Calculations on InSe [C2/m] ((100)-plane biaxial strain: -0.75%) with r2SCAN+rVV10 (remark: doubtful: it relaxed to a cell whose proportions differ from the given one's by over 8%) yield an energy relative to the unstrained cell of 0.547 meV/atom and a mean in-plane stress, positive in tension of -0.456 GPa. Calculations on Cu3Ti [Pm-3m] with optB88-vdW yield a volume of 13.5 Å³ per atom. With PET-OMat-S (machine-learned potential), we obtain for Ag2ZnGeTe4 [I-42m] an elastic constant C44 of 21.96 GPa, a Poisson's ratio (Hill average) of 0.328, a longitudinal speed of sound in a polycrystal of 3.250 km/s, a transverse speed of sound in a polycrystal of 1.646 km/s and an elastic Debye temperature of 173.7 K. Calculations on La2Co4Ge3As [Amm2] with r²SCAN yield a density of 7.774 g/cm³, a mean distance to the nearest neighbour of 2.521 Å, a lattice constant a of 5.868 Å, a lattice constant b of 5.881 Å, a lattice constant c of 9.983 Å and a mean distance from the Ge site to its 4 nearest neighbours of 2.351 Å.